Simulation summary

- body-centered cubic vanadium, uniaxial strain ∥ [001]: +1.5%: DFT-PBEsol volumetric mass density 6.500 g/cm³, average nearest-neighbor distance ⟨d_NN⟩ 2.567 angstrom, distance from vanadium to the closest atom in its first coordination shell 2.567 angstrom, first-shell V bond distance (max.) 2.567 angstrom, strain averaged over the two transverse directions -0.529 %; vs experiment: unstrained V (bcc, Im-3m): density 6.11 g/cm³
- wurtzite AlN in P63mc, at 8 GPa: DFT-PBEsol second-order elastic constant C33 378.3 GPa, second-order elastic constant C44 114.1 GPa, Poisson's ratio (Hill) 0.279, longitudinal wave velocity of the polycrystalline aggregate 10.78 km s⁻¹, transverse elastic wave velocity in the polycrystal 5.969 km s⁻¹, elastic Debye temperature θ_D 916.7 K; vs experiment: AlN (P63mc) at ambient pressure: Poisson's ratio 0.237 (ceramic, sintered, 4-6 um grains, 1-2% voids), longitudinal speed of sound 10400 m/s, or 10.4 km/s (single crystal, thickness extensional mode), transverse speed of sound 6.27 km/s (ceramic, density 3.23 g/cm3); AlN (hexagonal, P63mc) at ambient pressure: C44 118 GPa (single crystal, 298 K), Debye temperature 950 K (from elastic constants, from polycrystalline elastic constants); AlN (wurtzite, P63mc) at ambient pressure: C33 389 GPa (298 K)
- RbN3 in P4/mmm, at 12 GPa: DFT-PBEsol cell volume per atom 14 Å^3/atom
- CuAu-type In0.5Ga0.5P: GW (G₀W₀@PBEsol) calculated electronic band gap 1.7 eV; vs experiment: In0.5Ga0.5P (phase not stated): band gap 1.8 eV